DFT results

time-dependent r2SCAN predicts that monoclinic AsSe2 in C2, #5 has a TDDFT principal electron energy-loss peak position of 18.8 eV.